According to r2SCAN meta-GGA, Tc2NbTi [Fm-3m, cubic] has a mean energy of a set of vacancies of 2.83 eV.

At the r2SCAN meta-GGA level, the (310) face of Sn4Rh4Ba3 [I-43m, cubic] shows a surface energy of 0.92 J/m².